{"formula": "La4RuZn2", "sg": "C2/m", "xc": "PBEsol", "mean atomic volume [Å³/atom]": 24.7}